Calculated properties

CoSc₂TiO₆ (R3) by r2SCAN+U → O 2p orbital occupancy per atom 5.0, DOS-weighted average of E − E_VBM over occupied O 2p states -2.73 eV
SrScPt₂ (P4/mmm) by r2SCAN → Sc 3d orbital occupancy per atom 1.8, occupied Sc 3d band centre relative to EF -3.09 eV, Pt 5d orbital occupancy per atom 9.2, occupied Pt 5d band centre relative to EF -3.22 eV
NaBaH (P4/nmm) by r2SCAN+rVV10 → Ba 5p orbital occupancy per atom 6.0, occupied Ba 5p band centre relative to EF -14.31 eV, H 1s orbital occupancy per atom 1.6, occupied H 1s band centre relative to EF -3.69 eV
RbAc(SeO₃)₂ (Cc) by r2SCAN → Se 4p orbital occupancy per atom 2.1, DOS-weighted average of E − E_VBM over occupied Se 4p states -4.47 eV, O 2p orbital occupancy per atom 4.8, DOS-weighted average of E − E_VBM over occupied O 2p states -2.16 eV
CaLaAg₂ (P4/mmm) by r2SCAN → La 5d orbital occupancy per atom 2.5, occupied La 5d band centre relative to EF -1.68 eV, La 4f orbital occupancy per atom 0.1, occupied La 4f band centre relative to EF -1.60 eV, Ag 4d orbital occupancy per atom 9.8, occupied Ag 4d band centre relative to EF -5.02 eV
C₅H₉ClI₅N₅O (P-1) by r2SCAN+rVV10 → C 2p orbital occupancy per atom 2.1, DOS-weighted average of E − E_VBM over occupied C 2p states -6.94 eV, H 1s orbital occupancy per atom 0.4, DOS-weighted average of E − E_VBM over occupied H 1s states -8.21 eV, O 2p orbital occupancy per atom 5.0, DOS-weighted average of E − E_VBM over occupied O 2p states -5.25 eV
HfAuIn (I4/mmm) by r2SCAN → Hf 5d orbital occupancy per atom 3.0, occupied Hf 5d band centre relative to EF -2.12 eV, Au 5d orbital occupancy per atom 9.5, occupied Au 5d band centre relative to EF -5.40 eV, In 5s orbital occupancy per atom 1.2, occupied In 5s band centre relative to EF -5.59 eV
C12H12Cl2CuN4O10 (P-1) by r2SCAN+rVV10 → Cu 3d orbital occupancy per atom 9.2, DOS-weighted average of E − E_VBM over occupied Cu 3d states -2.05 eV, C 2p orbital occupancy per atom 2.6, DOS-weighted average of E − E_VBM over occupied C 2p states -5.31 eV, O 2p orbital occupancy per atom 4.7, DOS-weighted average of E − E_VBM over occupied O 2p states -3.60 eV
Co₂CuSnGe (Pmma) by r2SCAN → Co 3d orbital occupancy per atom 8.0, occupied Co 3d band centre relative to EF -1.89 eV, Cu 3d orbital occupancy per atom 9.7, occupied Cu 3d band centre relative to EF -3.30 eV, Sn 5s orbital occupancy per atom 1.4, occupied Sn 5s band centre relative to EF -8.24 eV
CsLiSi2O5 (P21) by r2SCAN → Cs 5p orbital occupancy per atom 5.9, DOS-weighted average of E − E_VBM over occupied Cs 5p states -6.04 eV, Si 3p orbital occupancy per atom 0.9, DOS-weighted average of E − E_VBM over occupied Si 3p states -4.64 eV, O 2p orbital occupancy per atom 5.2, DOS-weighted average of E − E_VBM over occupied O 2p states -2.59 eV
cesium tin triiodide (P4/mbm) by r2SCAN+rVV10 → Cs 5p orbital occupancy per atom 6.0, DOS-weighted average of E − E_VBM over occupied Cs 5p states -9.20 eV, Sn 5s orbital occupancy per atom 1.9, DOS-weighted average of E − E_VBM over occupied Sn 5s states -6.56 eV, Sn 5p orbital occupancy per atom 1.8, I 5p orbital occupancy per atom 5.4
ZrF4 (C2/c) by r2SCAN → Zr 4d orbital occupancy per atom 1.4, DOS-weighted average of E − E_VBM over occupied Zr 4d states -3.42 eV, F 2p orbital occupancy per atom 5.5, DOS-weighted average of E − E_VBM over occupied F 2p states -1.92 eV
Pd₂Zn (P-3m1) by r2SCAN → Pd 4d orbital occupancy per atom 9.5, occupied Pd 4d band centre relative to EF -2.72 eV, Zn 3d orbital occupancy per atom 10, occupied Zn 3d band centre relative to EF -7.13 eV
Cu2MnTiS4 (I-42m) by r2SCAN → S 3p orbital occupancy per atom 4.9, DOS-weighted average of E − E_VBM over occupied S 3p states -3.66 eV
Au₆Zn₈Ge (R-3) by r2SCAN → Au 5d orbital occupancy per atom 9.7, occupied Au 5d band centre relative to EF -5.24 eV, Zn 3d orbital occupancy per atom 10, occupied Zn 3d band centre relative to EF -7.54 eV, Ge 4s orbital occupancy per atom 1.8, occupied Ge 4s band centre relative to EF -8.69 eV
CaLaGa₄ (Immm) by r2SCAN → Ga 4p orbital occupancy per atom 2.4, occupied Ga 4p band centre relative to EF -2.35 eV
EuCuSeF (P4/nmm) by r2SCAN → Eu 5d orbital occupancy per atom 0.9, DOS-weighted average of E − E_VBM over occupied Eu 5d states -5.68 eV, Eu 4f orbital occupancy per atom 7.0, DOS-weighted average of E − E_VBM over occupied Eu 4f states -0.13 eV, Cu 3d orbital occupancy per atom 9.8, DOS-weighted average of E − E_VBM over occupied Cu 3d states -3.36 eV
KLaPdO₃ (C2/m) by r2SCAN → K 3p orbital occupancy per atom 5.9, DOS-weighted average of E − E_VBM over occupied K 3p states -13.14 eV, La 5d orbital occupancy per atom 1.2, DOS-weighted average of E − E_VBM over occupied La 5d states -3.15 eV, La 4f orbital occupancy per atom 0.2, DOS-weighted average of E − E_VBM over occupied La 4f states -2.11 eV
Sm₂Pt₃Ge₅ (Ibam) by r2SCAN → Sm 5d orbital occupancy per atom 2.2, occupied Sm 5d band centre relative to EF -3.15 eV, Pt 5d orbital occupancy per atom 8.9, occupied Pt 5d band centre relative to EF -4.49 eV, Ge 4s orbital occupancy per atom 1.4, occupied Ge 4s band centre relative to EF -9.46 eV
Mg14ZnMnO16 (Pmmm) by r2SCAN+U → Zn 3d orbital occupancy per atom 9.9, DOS-weighted average of E − E_VBM over occupied Zn 3d states -5.93 eV, Mn 3d orbital occupancy per atom 5.2, DOS-weighted average of E − E_VBM over occupied Mn 3d states -2.62 eV, O 2p orbital occupancy per atom 5.5, DOS-weighted average of E − E_VBM over occupied O 2p states -3.96 eV
ZnNiTi(PO₄)₃ (R3c) by r2SCAN+U → Zn 3d orbital occupancy per atom 10, occupied Zn 3d band centre relative to EF -4.76 eV, Ni 3d orbital occupancy per atom 8.0, occupied Ni 3d band centre relative to EF -3.04 eV, Ti 3d orbital occupancy per atom 1.9, occupied Ti 3d band centre relative to EF -4.50 eV
Cu₃MgO₄ (Pmm2) by r2SCAN+U → Cu 3d orbital occupancy per atom 9.2, DOS-weighted average of E − E_VBM over occupied Cu 3d states -3.80 eV, O 2p orbital occupancy per atom 5.3, DOS-weighted average of E − E_VBM over occupied O 2p states -3.41 eV
Pb₈Zn(BO₃)₆ (R-3) by r2SCAN → B 2p orbital occupancy per atom 1.0, DOS-weighted average of E − E_VBM over occupied B 2p states -4.61 eV, O 2p orbital occupancy per atom 4.9, DOS-weighted average of E − E_VBM over occupied O 2p states -3.00 eV
La₄Co₃Ge₈ (Pmm2) by r2SCAN → Ge 4s orbital occupancy per atom 1.4, occupied Ge 4s band centre relative to EF -8.51 eV, Ge 4p orbital occupancy per atom 2.8, occupied Ge 4p band centre relative to EF -2.78 eV
Hf₄ZnGa₁₁ (P4mm) by r2SCAN → Hf 5d orbital occupancy per atom 3.4, occupied Hf 5d band centre relative to EF -2.73 eV, Zn 3d orbital occupancy per atom 9.9, occupied Zn 3d band centre relative to EF -7.66 eV, Ga 4s orbital occupancy per atom 1.0, occupied Ga 4s band centre relative to EF -6.74 eV
Lu₂CuPo₂O₆(SO₄)₂ (P-1) by r2SCAN+U → Po 6p orbital occupancy per atom 1.8, DOS-weighted average of E − E_VBM over occupied Po 6p states -4.20 eV, S 3p orbital occupancy per atom 1.2, DOS-weighted average of E − E_VBM over occupied S 3p states -6.68 eV, O 2p orbital occupancy per atom 4.9, DOS-weighted average of E − E_VBM over occupied O 2p states -2.98 eV
La₅FeRe₃O₁₆ (P-1) by r2SCAN+U → Re 5d orbital occupancy per atom 4.3, DOS-weighted average of E − E_VBM over occupied Re 5d states -5.39 eV, O 2p orbital occupancy per atom 4.8, DOS-weighted average of E − E_VBM over occupied O 2p states -4.53 eV
Sc8PTe3S3 (R-3m) by r2SCAN → Sc 3d orbital occupancy per atom 2.0, occupied Sc 3d band centre relative to EF -2.68 eV, P 3p orbital occupancy per atom 4.1, occupied P 3p band centre relative to EF -3.67 eV, Te 5s orbital occupancy per atom 1.7, occupied Te 5s band centre relative to EF -12.44 eV
LaAs₅ (P2₁/m) by r2SCAN → La 5d orbital occupancy per atom 1.9, DOS-weighted average of E − E_VBM over occupied La 5d states -3.16 eV, La 4f orbital occupancy per atom 0.2, DOS-weighted average of E − E_VBM over occupied La 4f states -1.76 eV, As 4s orbital occupancy per atom 1.7, DOS-weighted average of E − E_VBM over occupied As 4s states -11.10 eV
BaCo₂Ga₃ (Cmcm) by r2SCAN → Ba 5p orbital occupancy per atom 5.9, occupied Ba 5p band centre relative to EF -13.64 eV, Co 3d orbital occupancy per atom 7.8, occupied Co 3d band centre relative to EF -2.23 eV, Ga 4s orbital occupancy per atom 1.2, occupied Ga 4s band centre relative to EF -6.75 eV
Ba₂RhPdZn₆ (Fm-3m) by r2SCAN → Zn 3d orbital occupancy per atom 10, occupied Zn 3d band centre relative to EF -7.17 eV
Ba2Pd3Zn (Pmm2) by r2SCAN → Ba 5p orbital occupancy per atom 6.0, occupied Ba 5p band centre relative to EF -13.57 eV, Pd 4d orbital occupancy per atom 9.6, occupied Pd 4d band centre relative to EF -2.53 eV, Zn 3d orbital occupancy per atom 10, occupied Zn 3d band centre relative to EF -7.29 eV